First-principles data

crystal, theory, remark, "intralayer hop rate per path on the terrace, 25 °C [s⁻¹]", "intralayer hop rate per path on the terrace, 100 °C [s⁻¹]", "intralayer hop rate per path on the terrace, 250 °C [s⁻¹]", "intralayer hop rate per path on the terrace, 400 °C [s⁻¹]"
a single Sn adatom at a close-packed step of Nb(110), transition-state theory on r²SCAN+rVV10 with PBEsol's prefactor, this method missed its lab check on barriers; the program warned about an electronic state; the slab's magnetism may be an artefact, 1.9e+08, 1.2e+09, 8.9e+09, 2.7e+10